the GeF2 + O⁺ + 2e⁻ channel in the electron ionization of gas-phase GeOF2 was studied in PBE0-D3(BJ)//ωB97X-D3(BJ) (remark: not checked against measurements), where its thermodynamic energy threshold E_thr at 0 K equals 16.64 eV. Within r²SCAN-D4//ωB97X-D3(BJ), dissociative electron attachment to gas-phase AlF(NH2)2 yielding F⁻ and Al(NH2)2 (remark: not checked against measurements) is found to have a thermodynamic energy threshold E_thr at 0 K of 3.45 eV. the gas-phase dissociative ionization e⁻ + Ge(OH)2 → Ge(OH)⁺ + OH + 2 e⁻ was studied in r²SCAN-D4//ωB97X-D3(BJ) (remark: not checked against measurements), where its thermodynamic energy threshold E_thr at 0 K equals 11.43 eV. Within B2GP-PLYP-D3(BJ)//ωB97X-D3(BJ), the gas-phase EI fragmentation GaHBr2 + e⁻ → [GaBr2]⁺ + H + 2e⁻ (remark: not checked against measurements) is found to have a thermodynamic energy threshold E_thr at 0 K of 10.87 eV.